DFT results

Si-centred dangling bond with O₂Si back-bonds near the interface of SiO2 grown on Si(110), 1.4 Å into the amorphous SiO2 from interface 1, total charge 0, reaction: Si• + HCl → Si-Cl + H by RPBE (remark: one path at one site in one model; not checked against measurements) → relative energy of the initial state (zero: separated neutral dangling bond and HCl gas molecule) 1.27 eV, ETS relative to neutral DB + HCl(g) 1.76 eV, final-state energy on the reaction path, measured from the unreacted neutral dangling bond and isolated HCl 1.41 eV, ΔE_rxn (separated reactants → separated products) 1.09 eV